Simulation summary

ZrTiN2 (10-10) surface (#164), 9.0 Å thick film by PBEsol → density of states within about 0.2 eV of the Fermi energy 0.449 states/eV per atom
Sc5Sb4Bi (#71), neutral Sc vacancy (site 2 of 3), 30 atoms per supercell by rMS-RPBEl → density of states within about 0.4 eV of the Fermi energy 0.314 states/eV per atom
ZrSnPtSe6 (#8) by r2SCAN+rVV10 → harmonic mean of the directional hole effective masses 0.515 m₀
GeSeO (#144) by AM05 (remark: doubtful: it includes the strain energy of another functional's geometry) → alloy formation enthalpy from the P3121 parent compounds GeO2 and GeSe2 76.53 meV per atom